First-principles data

Formula & Symmetry & Method & Net moment [μB/atom] \\
\hline
AuCd3 & P63cm & DFT-r2SCAN & 0.00 \\
(S2Cl2)(I2) & C2/c & rev-vdW-DF2 & 0.00 \\
PbSiTeO$_{6}$ & P312 & DFT-HSE06 & 0.00 \\
K$_{2}$LiYF$_{6}$ & Fm-3m & DFT-HSE06 & 0.00 \\
Pa$_{3}$Mo$_{3}$Ga$_{8}$ & Immm & DFT-r2SCAN & 0.00 \\
cubic perovskite LiSrF$_{3}$ & - & DFT-r2SCAN & 0.00 \\
Ni$_{2}$PdGe & I4/mcm & DFT-r2SCAN & 0.00 \\
LaCo$_{5}$P$_{3}$ & Cmcm & DFT-r2SCAN & 0.36 \\
Ca$_{2}$MgPt$_{3}$ & R-3m & DFT-r2SCAN & 0.00 \\
Zr$_{2}$WC$_{2}$P & P3m1 & DFT-r2SCAN & 0.00 \\
Rb$_{2}$HgCl$_{4}$ & P4/mmm & r2SCAN+rVV10 & 0.00 \\
LuZnAsO & R-3m & DFT-r2SCAN & 0.00 \\
BaAg$_{2}$S$_{2}$ & R-3m & r2SCAN+rVV10 & 0.00 \\
Na$_{2}$As$_{2}$SeS$_{3}$ & P1 & r2SCAN+rVV10 & 0.00 \\
ZnAl$_{2}$O$_{4}$ spinel & - & DFT-HSE06 & 0.00 \\
Zr$_{2}$TiN$_{4}$ & R-3m & r2SCAN+rVV10 & 0.00 \\
ZnNi(CN)$_{4}$ & P4$_{2}$/mcm & DFT-r2SCAN & 0.00 \\
AgPbSeBr & P3m1 & DFT-r2SCAN & 0.00 \\
PdPtAuH & I4mm & r2SCAN+rVV10 & 0.00 \\
RuIrBeO & P3m1 & DFT-r2SCAN & 0.00 \\
Cs$_{2}$Ti$_{3}$O$_{7}$ & P2$_{1}$/c & r2SCAN+rVV10 & 0.00 \\
Ga$_{3}$AlO$_{6}$ & R3 & DFT-HSE06 & 0.00 \\
orthorhombic WMoAs2Se2 & Amm2 & DFT-r2SCAN & 0.00 \\
Ba$_{2}$Mn$_{2}$SbAsF$_{2}$ & Pmma & DFT-r2SCAN & 0.00 \\
Li2Sr2Hg & I4/mmm & DFT-r2SCAN & 0.00 \\
Ti$_{2}$TaRe & Fm-3m & DFT-r2SCAN & 0.00 \\
RbTaF$_{6}$ & R-3 & DFT-r2SCAN & 0.00 \\
CaRe$_{2}$O$_{8}$ & P-3m1 & DFT-r2SCAN & 0.00 \\
monoclinic NbO(PO$_{4}$) & - & DFT-r2SCAN & 0.00 \\
Bi$_{3}$Se$_{2}$S$_{2}$Cl & C2/m & r2SCAN+D4 & 0.00 \\
KInCl$_{4}$ & Cmcm & DFT-r2SCAN & 0.00 \\
perovskite TlCrO$_{3}$ & - & r2SCAN+U & 0.00 \\